DFT results

* CHNH2* ⟶ CNH2* + H* at the Al-terminated (110) facet of γ-phase TiAl: rev-vdW-DF2 stretched C-H bond length in the TS geometry (bond breaking) 1.62 Å, TS imaginary mode frequency with a frozen slab (absolute value) 985 cm⁻¹, Bader charge on the adsorbate in the transition state (net) -2.02 e, ΔZPE‡ (forward) -0.15 eV
* *CH2CCH + *O → *CHCCH + *OH on Ru(10-11): rev-vdW-DF2 stretched C-H bond length in the TS geometry (bond breaking) 1.40 Å, H-O separation at the saddle point for the nascent bond 1.31 Å, TS imaginary mode frequency with a frozen slab (absolute value) 1585 cm⁻¹, Bader charge on the adsorbate in the transition state (net) -1.35 e, ΔZPE‡ (forward) -0.13 eV
* the reaction CHCHC* → CCHC* + H* on Rh(111) precovered with 4.0 C per nm², 1.01 nm² cell: rev-vdW-DF2 (remark: the layer rearranges into a higher form than its reference, and a lower one may exist) stretched C-H bond length in the TS geometry (bond breaking) 1.64 Å, TS imaginary mode frequency with a frozen slab (absolute value) 802 cm⁻¹, Bader charge on the adsorbate in the transition state (net) -0.49 e, ΔZPE‡ (forward) -0.14 eV
* H-transfer step from adsorbed CH3CCH to the Ir(111) surface, CH3CCH* → CH3CC* + H*: rev-vdW-DF2 stretched C-H bond length in the TS geometry (bond breaking) 1.43 Å, TS imaginary mode frequency with a frozen slab (absolute value) 794 cm⁻¹, Bader charge on the adsorbate in the transition state (net) -0.22 e, ΔZPE‡ (forward) -0.16 eV